AgBr$_4$In [I$\bar{4}$], at 3 GPa by DFT (r2SCAN) → lowest ω$_{opt}$(Γ) (< 0 if imaginary) 35.90 cm^-1
Al$_3$N$_5$Sc$_2$ [Imm2] by r2SCAN+rVV10 → mean atomic volume 11.8 Å3/atom
Pb4Sn2SeSTe4 [C2] by optPBE-vdW → mean atomic volume 33.0 Å3/atom
AlMo [P4/nmm] by DFT (r2SCAN) → mean density of states in a window of roughly ±0.2 eV centred on E$_F$ 0.450 states/eV per atom, ⟨v$_F$⟩ 4.903 10⁵ m/s, shear modulus (VRH average) 109.0 GPa, Young's modulus E in the Hill approximation 271.7 GPa, C$_{11}$ 307.7 GPa, C$_{12}$ 99.31 GPa